rutile germanium dioxide (space group P42/mnm) (+2% [110] uniaxial strain, lateral dimensions fixed) was studied in r2SCAN+D3(BJ), where its strain energy Es equals 5.770 meV/atom and its uniaxial stress σ (positive in tension) equals 9.681 GPa.

orthorhombic Ba4BiCl5 (space group Immm) was studied in MACE-MPA-0 (machine-learned potential), where its volume per atom equals 39.5 A^3/atom.

tetragonal CsCaBrCl2 (space group P4/mbm) was studied in PBEsol+D3(BJ), where its electron band mass equals 0.66 mₑ.

tetragonal Rb2KTeH (space group P4/mmm) was studied in WC, where its calculated min. direct gap equals 2.662 eV.

SiSSe (space group Cmmm) (at 4 GPa) was studied in HSE06+D3(BJ), where its calculated electronic band gap equals 2.61 eV.

Within rVV10, trigonal Ga3Al3TeSe2S3 (space group P31m) ((0001) in-plane biaxial strain of -1%) is found to have a calculated min. direct gap of 1.348 eV.

Within rVV10, tetragonal Ti2Ge (space group I4/mcm) is found to have an electronic density of states near the Fermi level (within about 0.2 eV) of 0.529 states/eV per atom.

GaAl2As3 (space group P31m) was studied in DFT (r2SCAN) (remark: without LO-TO splitting), where its maximum zone-center phonon frequency (no LO-TO splitting) equals 360 cm^-1.